VNbTi2Si4 (Pmmm), at 2.5 GPa
functional: r²SCAN
volume per atom: 14 A^3/atom

cadmium zinc telluride (CdZnTe2) (P3m1, no. 156)
functional: PBEsol
volume per atom: 31 A^3/atom